r²SCAN, from the Fermi surface gives tetragonal ordered MnGa0.5Al0.5 (I4/mmm, no. 139) a mean plasma frequency of 3.77 eV.
r²SCAN, of the electrons alone, at long wavelengths predicts that hexagonal Li3Sb (P63/mmc) has a refractive index of 2.676 and a birefringence of 0.053.
r²SCAN, with a core hole predicts that tetragonal LaNi2 (I4_1/amd, no. 141) (element: Ni) has a mean Ni 2p3/2 binding energy with a core hole of 852.09 eV and a range of the Ni 2p3/2 binding energies over the sites of 0.00 eV.
G₀W₀@r²SCAN (with r²SCAN's spin-orbit coupling added) predicts that rhombohedral Tl4SrV2O8 (R-3m, no. 166) has a calculated least direct gap by G0W0 with spin-orbit coupling of 3.95 eV and a calculated excess of the least direct gap over the band gap by G0W0 with spin-orbit coupling of 0.12 eV.
HSE gives K3NaP2O6F2 (P-3m1) a calculated least direct gap of 6.37 eV, a density of 2.59 g/cm³ and an energy above competing phases of -2 meV/atom.
HSE predicts that tetragonal K2HgSnTe4 (I-42m, no. 121) has a magnetic moment of 0.00 μB/atom.
r²SCAN predicts that monoclinic PbZr(AsO4)2 (C2/m, no. 12) has a density-of-states mass of the electrons of 0.95 mₑ, an electron mass in the lightest direction of 0.52 mₑ, an electron mass in the heaviest direction of 2.62 mₑ, an electrons' distance to the next band at their edge of 0.74 eV, a density-of-states mass of the holes of 2.85 mₑ and a hole mass in the lightest direction of 0.98 mₑ.
HSE06, on the structure from r²SCAN, of the electrons alone, at long wavelengths predicts that monoclinic CdZn(SCN)4 (C2, no. 5) has a birefringence in HSE06 of 0.199 and a refractive index in HSE06 of 1.501.
r²SCAN predicts that tetragonal La2ZnO2Te2 (P-4m2, no. 115) has a density of 6.30 g/cm³, an energy above competing phases of 26 meV/atom and a cohesive energy of 5.29 eV/atom.
r²SCAN predicts that Mn2NH (P4/mmm) has a magnetic moment of 0.05 μB/atom.
GGA-PBEsol predicts that BaCN2 (P63/mmc) has a density of 3.80 g/cm³. Measurements on BaCN2 (orthorhombic, Pn21a or Pnma) find a density of 3.11 g/cm³ (single crystal, X-ray density, X-ray diffraction).
HSE gives orthorhombic ZrO2 (Pbcn, no. 60) a calculated band gap of 5.96 eV. Measurements on ZrO2 (phase not stated) find a band gap of 5.8 eV (gate oxide).